First-principles data

crystal	space group	system	experimental value	theory	result
BGa2LaRu2	P4/mmm, no. 123	-	-	DFT (r2SCAN)	density 8.226 g/cm³; mean NN distance 2.374 Å; cell length a 4.197 Å; unit-cell parameter c 5.630 Å; avg. NN distance at the La site (2 neighbors) 2.815 Å
CoNiO2Te2	P4mm, no. 99	-	-	DFT (PBEsol)	density 6.473 g/cm³; mean NN distance 2.090 Å; average distance from Ni to its 4 nearest neighbors 1.906 Å; average distance from Co to its 4 nearest neighbors 1.901 Å
YInO2S	P4mm	-	-	DFT (r2SCAN)	density 5.007 g/cm³; mean NN distance 2.225 Å; cell length a 3.875 Å; unit-cell parameter c 5.913 Å; avg. NN distance at the In site (4 neighbors) 2.147 Å
Al5AsNP2Sb	Cm, no. 8	-	-	DFT (r2SCAN)	density 3.407 g/cm³; mean NN distance 2.233 Å; cell length a 20.08 Å; b lattice parameter 3.824 Å; unit-cell parameter c 5.362 Å; interaxial angle β in the conventional cell 105.3 deg
RuSeTe	Pmn21, no. 31	-	-	DFT (r2SCAN)	density 8.206 g/cm³; mean NN distance 2.543 Å; cell length a 3.913 Å; b lattice parameter 5.112 Å; unit-cell parameter c 6.225 Å; avg. NN distance at the Ru site (6 neighbors) 2.567 Å
Hf3ZnAl3Si2	P-62m	-	-	DFT (r2SCAN)	density 8.317 g/cm³; mean NN distance 2.600 Å; cell length a 6.755 Å; unit-cell parameter c 3.728 Å; avg. NN distance at the Hf site (11 neighbors) 2.895 Å
Ge3SiV4Zr4	I4mm, no. 107	-	-	DFT (r2SCAN)	density 6.745 g/cm³; mean NN distance 2.627 Å; cell length a 5.241 Å; unit-cell parameter c 14.61 Å; avg. NN distance at the V site (8 neighbors) 2.600 Å
Au5Ni	P4/mmm	-	-	DFT (r2SCAN)	density 17.69 g/cm³; mean NN distance 2.772 Å; cell length a 2.914 Å; unit-cell parameter c 11.53 Å; avg. NN distance at the Ni site (12 neighbors) 2.725 Å
CN2Ni	P-6m2, no. 187	-	-	DFT (PBEsol)	density 4.424 g/cm³; mean NN distance 1.440 Å; cell length a 3.052 Å; unit-cell parameter c 9.184 Å; avg. NN distance at the Ni site (6 neighbors) 2.056 Å
Pd3W	I4/mmm, no. 139	-	-	DFT (r2SCAN)	density 14.14 g/cm³; mean NN distance 2.721 Å; cell length a 3.848 Å; unit-cell parameter c 7.980 Å; avg. NN distance at the W site (12 neighbors) 2.755 Å
As2Cd2CsRb	P-3m1, no. 164	-	-	hybrid DFT (HSE06)	density 4.809 g/cm³; mean NN distance 3.048 Å; cell length a 4.574 Å; unit-cell parameter c 11.30 Å; avg. NN distance at the Rb site (12 neighbors) 3.792 Å
Cu5In	P-62m, no. 189	-	-	DFT (r2SCAN)	density 9.190 g/cm³; mean NN distance 2.581 Å; cell length a 4.602 Å; unit-cell parameter c 4.262 Å; avg. NN distance at the Cu site (12 neighbors) 2.636 Å
Mg2Cd3S2Se3	R3m	-	-	DFT (r2SCAN)	density 4.326 g/cm³; mean NN distance 2.546 Å; cell length a 4.207 Å; unit-cell parameter c 51.61 Å; avg. NN distance at the Cd site (4 neighbors) 2.606 Å
K2PdSe2	Immm, no. 71	-	-	DFT (r2SCAN)	density 4.193 g/cm³; mean NN distance 2.846 Å; cell length a 3.770 Å; b lattice parameter 7.428 Å; unit-cell parameter c 9.688 Å; avg. NN distance at the Se site (2 neighbors) 2.499 Å
BrFr6IS2	P-6m2, no. 187	-	-	DFT (r2SCAN)	density 4.842 g/cm³; mean NN distance 3.517 Å; cell length a 8.597 Å; unit-cell parameter c 8.623 Å; avg. NN distance at the S site (6 neighbors) 3.321 Å
Li2Se2SnSrTe2	Fmm2, no. 42	-	-	DFT (r2SCAN)	density 4.564 g/cm³; mean NN distance 2.729 Å; cell length a 10.06 Å; b lattice parameter 10.67 Å; unit-cell parameter c 8.587 Å; average distance from Se to its 3 nearest neighbors 2.654 Å
PbSn2Te4Zn	P2/m, no. 10	-	-	DFT (r2SCAN)	density 6.899 g/cm³; mean NN distance 3.061 Å; cell length a 7.620 Å; b lattice parameter 4.431 Å; unit-cell parameter c 7.704 Å; interaxial angle β in the conventional cell 109.2 deg
CaI2	P42/mnm	-	CaI2 (hexagonal, P-3m1): density = 3.96 g/cm³	DFT (r2SCAN)	density 3.789 g/cm³; mean NN distance 3.134 Å; cell length a 7.429 Å; unit-cell parameter c 4.667 Å; avg. NN distance at the I site (3 neighbors) 3.143 Å
Au2AgNiIn2	P-4m2	-	-	DFT (r2SCAN)	density 10.69 g/cm³; mean NN distance 2.735 Å; cell length a 4.060 Å; unit-cell parameter c 7.445 Å; avg. NN distance at the Ni site (8 neighbors) 2.783 Å
F4InLi	Cmmm, no. 65	-	-	DFT (r2SCAN)	density 4.550 g/cm³; mean NN distance 1.989 Å; cell length a 6.564 Å; b lattice parameter 6.620 Å; unit-cell parameter c 3.322 Å; avg. NN distance at the In site (6 neighbors) 2.095 Å
Hf2N6Ti3V	P-3m1, no. 164	-	-	DFT (r2SCAN)	density 8.725 g/cm³; mean NN distance 2.146 Å; cell length a 3.065 Å; unit-cell parameter c 14.87 Å; avg. NN distance at the V site (6 neighbors) 2.113 Å
BaBi	P-6m2, no. 187	-	-	DFT (r2SCAN)	density 6.258 g/cm³; mean NN distance 3.399 Å; cell length a 5.526 Å; unit-cell parameter c 6.950 Å; average distance from the Bi site to the atoms in its nearest-neighbour shell 3.163 Å
BiK2O6Ta	Fm-3m, no. 225	-	-	hybrid DFT (HSE06)	density 7.005 g/cm³; mean NN distance 2.168 Å; cell length a 8.118 Å; avg. NN distance at the K site (3 neighbors) 2.870 Å
FH2Tl3	Immm, no. 71	at 1.5 GPa	-	DFT (PBEsol)	density 10.11 g/cm³
AuO2Sb	P21/m, no. 11	-	-	DFT (PBEsol)	density 9.213 g/cm³; mean NN distance 2.048 Å; cell length a 6.266 Å; b lattice parameter 3.339 Å; unit-cell parameter c 6.499 Å; interaxial angle β in the conventional cell 111.6 deg
Cs2F6Zr	P-3m1, no. 164	-	a = 6.41, c = 5.01 Å (K2GeF6 type)	DFT (r2SCAN)	density 4.452 g/cm³; mean NN distance 2.259 Å; cell length a 6.397 Å; unit-cell parameter c 4.958 Å; avg. NN distance at the Zr site (6 neighbors) 2.022 Å
AtI3	Cmc21, no. 36	-	-	rVV10	density 5.521 g/cm³; mean NN distance 3.006 Å; cell length a 7.593 Å; b lattice parameter 9.961 Å; unit-cell parameter c 9.395 Å; average distance from the I site to the atoms in its nearest-neighbour shell 3.079 Å
PoSe4Te	C2, no. 5	-	-	r2SCAN+D3(BJ)	density 6.215 g/cm³; mean NN distance 2.510 Å; cell length a 10.78 Å; b lattice parameter 8.279 Å; unit-cell parameter c 7.818 Å; interaxial angle β in the conventional cell 92.01 deg
ordered K0.75Rb0.25F	Cmmm, no. 65	-	-	DFT (r2SCAN)	density 2.936 g/cm³; mean NN distance 2.674 Å; cell length a 7.645 Å; b lattice parameter 10.80 Å; unit-cell parameter c 3.817 Å; avg. NN distance at the F site (6 neighbors) 2.702 Å
Sr6TiO8	Fm-3m	-	-	DFT (r2SCAN)	density 4.626 g/cm³; mean NN distance 2.286 Å; cell length a 10.02 Å; avg. NN distance at the Ti site (6 neighbors) 2.035 Å
AlI4Li	I-4, no. 82	-	-	DFT (r2SCAN)	density 3.624 g/cm³; mean NN distance 2.596 Å; cell length a 6.552 Å; unit-cell parameter c 11.56 Å; avg. NN distance at the Li site (4 neighbors) 2.791 Å
InNi2Ta	Fm-3m, no. 225	-	-	DFT (r2SCAN)	density 11.95 g/cm³; mean NN distance 2.652 Å; cell length a 6.125 Å; avg. NN distance at the Ni site (8 neighbors) 2.652 Å